Simulation summary

Task: estimate the MACE-MPA-0 (machine-learned potential) result for GeBeSeTe (space group P-6m2) (remark: doubtful: it includes the strain energy of another functional's geometry).
Answer: E_form -0.17 eV atom⁻¹

Q: What does DFT-r2SCAN give for Li3AlAs2Mo2O14 (space group P-1)?
A: The E_form is -2.15 eV atom⁻¹.